formula  system  functional  remark  result
Ta in place of one Cu atom 3.7 Å below the Cu(110) surface  -  r2SCAN+rVV10 on rescaled rev-vdW-DF2 geometries  the same calculation in rev-vdW-DF2 missed its lab check on pure metals  reaction energy ΔE for host + Ta(s) → Ta-substituted host + Cu(s) 1.34 eV
Sn_Al in RuAl(100) (Al-terminated, top-plane site)  -  BEEF-vdW on rescaled rev-vdW-DF2 geometries  the same calculation in rev-vdW-DF2 missed its lab check on pure metals  Sn-for-Al substitution energy vs. α-Sn(s) and Al(s) 0.41 eV; segregation energy E_seg with respect to the same type of site at a depth of 5.8 Å (negative if this site is favoured) -0.99 eV
N in place of one Al atom 2.5 Å below the Al/Sc-terminated Al3Sc(111) surface  N relaxes off the site  RPBE on rescaled rev-vdW-DF2 geometries  the same calculation in rev-vdW-DF2 missed its lab check on pure metals  N-on-Al defect formation energy E_f (chemical potentials: gas-phase NH3 − 3/2 H2 for N, elemental solid for Al) 1.21 eV; segregation energy E_seg with respect to the same type of site at a depth of 4.9 Å (negative if this site is favoured) -0.09 eV
single Cl-for-Ni substitution 5.0 Å under the mixed Ni–Si termination of NiSi(010)  lattice constants ordered b < a < c  RPBE on rescaled rev-vdW-DF2 geometries  the same calculation in rev-vdW-DF2 missed its lab check on pure metals  formation energy of substitutional Cl on the Ni site, with μ_Cl from gas-phase HCl − ½ H2 and μ_Ni from ferromagnetic bulk Ni 5.63 eV
single N dopant replacing a host atom 4.4 Å under the Ru(10-11) surface  structural relaxation displaces nitrogen from the site  RPBE on rescaled rev-vdW-DF2 geometries  the same calculation in rev-vdW-DF2 missed its lab check on pure metals  N-on-Ru defect formation energy E_f (chemical potentials: gas-phase NH3 − 3/2 H2 for N, elemental solid for Ru) 4.30 eV
substitutional Ir on the Ru site in amorphous Ru50Ta50  sample mean, one value per site  RPBE on r2SCAN geometries  not checked against measurements; a learned potential made the glass; only 2 sites gave a value  ΔE_sub, reference: bulk Ir, bulk Ru -0.62 eV
W substituting for one Ir atom in the outermost plane of stepped Ir(211)  -  BEEF-vdW on rescaled rev-vdW-DF2 geometries  the same calculation in rev-vdW-DF2 missed its lab check on pure metals  reaction energy ΔE for host + W(s) → W-substituted host + Ir(s) -0.16 eV; segregation energy E_seg with respect to the same type of site at a depth of 4.6 Å (negative if this site is favoured) 0.88 eV
Si/Ti-terminated Ti5Si3(0001) with one Ti atom 1.1 Å below the surface replaced by B  structural relaxation displaces boron from the site  r2SCAN+rVV10 on rescaled rev-vdW-DF2 geometries  the same calculation in rev-vdW-DF2 missed its lab check on pure metals; the slab may have a lower magnetic state  B-on-Ti defect formation energy E_f (chemical potentials: gas-phase BH3 − 3/2 H2 for B, elemental solid for Ti) 2.19 eV; segregation energy E_seg with respect to the same type of site at a depth of 3.8 Å (negative if this site is favoured) 0.00 eV
single N dopant replacing a host atom 4.4 Å under the W(110) surface  structural relaxation displaces nitrogen from the site  BEEF-vdW on rescaled rev-vdW-DF2 geometries  the same calculation in rev-vdW-DF2 missed its lab check on pure metals  N-on-W defect formation energy E_f (chemical potentials: gas-phase NH3 − 3/2 H2 for N, elemental solid for W) 3.22 eV
Si-terminated MnP-type RhSi(011) with Ag substituted for one Rh atom 0.8 Å below the surface  lattice constants ordered b < a < c  BEEF-vdW on rescaled rev-vdW-DF2 geometries  the same calculation in rev-vdW-DF2 missed its lab check on pure metals  reaction energy ΔE for host + Ag(s) → Ag-substituted host + Rh(s) 1.72 eV; segregation energy E_seg with respect to the same type of site at a depth of 3.3 Å (negative if this site is favoured) -0.53 eV
one Zn atom replacing one Si atom 0.5 Å under the Si-terminated (112) face of MoSi2 in its tetragonal form  -  RPBE on rescaled rev-vdW-DF2 geometries  the same calculation in rev-vdW-DF2 missed its lab check on pure metals  reaction energy ΔE for host + Zn(s) → Zn-substituted host + Si(s) 0.21 eV; segregation energy E_seg with respect to the same type of site at a depth of 4.4 Å (negative if this site is favoured) -1.03 eV
substitutional Ge on one Si site 4.1 Å below the Si-terminated NbSi2(10-12) surface  -  rev-vdW-DF2  this method missed its lab check on pure metals  reaction energy ΔE for host + Ge(s) → Ge-substituted host + Si(s) 0.39 eV